DFT results

crystal  symmetry  system  functional  remark  result  experiment
Fe₃PtPd₂(1 1 0) surface  P4/mmm  film 5.8 angstroms in thickness  EAM (force field)  -  surface energy 2.0 J/m²  -
MgCdHg₂Se₄  Pmm2  As substituting for Se (As_Se) (next to 2 Cd and 2 Hg), 1 of 16 replaced  r2SCAN  -  calculated widest gap near the Fermi level 0.440 eV; calculated gap between filled and empty levels 0.000 eV  -
CdTe  -  thin film exposing the (110) face, t ≈ 9 Å, outermost Te atoms replaced with Se  HSE06@PBE  -  calculated band gap 1.7 eV  -
In2SbP  P3m1  -  r²SCAN+rVV10  -  bulk modulus 55 GPa  -
fluorite-type CoSi₂(1 1 0) surface  Fm3̄m  film 5.6 angstroms in thickness  PBEsol  -  density of states within about 0.2 eV of the Fermi level 0.484 states/eV per atom  -
InAlAsSb  R3m  Ge substituting for As (Ge_As), 1 of 7 replaced  PBE  doubtful: it includes the strain energy of another functional's geometry  substitution energy 0.7 eV  -
Sr₂TiSnO₆(1 0 0) surface  I4/m  film 5.7 angstroms in thickness  PBE  -  ionization potential 5.4 eV  -
MnFeSe₂  P3̄m1  -  PBE  without LO-TO splitting  top optical phonon 220 cm⁻¹  -
AlIn₂GaAsP₃  Cm  -  MS2  doubtful: it includes the strain energy of another functional's geometry  energy of formation -0.4 eV per atom  -
ferroelectric orthorhombic HfO₂(0 1 0) surface  -  film 10.1 angstroms in thickness  MACE-MPA-0 (machine-learned potential)  -  surface energy 1.6 J/m²  -
CaLa₅(0 1 0) surface  C2/m  film 3.8 angstroms in thickness  PBEsol  -  density of states within about 0.2 eV of the Fermi level 2.068 states/eV per atom  -
zinc-blende InN(1 1 0) surface  -  film 7.1 angstroms in thickness  HSE06  -  calculated band gap 1.4 eV  bulk InN (zincblende, F-43m): band gap 0.61 eV (direct)
Ta₄MoWC₂N₄  Cm  -  SCAN  -  calculated band gap 0.0 eV  -
Au₂SnS₃  Cc  neutral S antisite on the Au site (S_Au) (site 1 of 2), 36-atom simulation cell, with respect to the elemental phases  r²SCAN+D3(BJ)-ATM  doubtful: it includes the strain energy of another functional's geometry  defect formation energy 1.4 eV  -
orthorhombic MgGeN2  Pna21  (100) surface, 8.3 Å film  PBE  -  mean distance to the nearest neighbour 1.864 Å; distance between the film's outermost nuclei 6.666 Å; shortest distance between two atoms 1.770 Å  -
HfZrS₄  C2/m  freestanding sheet, layer count 2  PBE+D3(BJ)  -  mean distance to the nearest neighbour 2.544 Å; height between the outermost atoms 8.695 Å; mean spacing of the layers 5.766 Å  -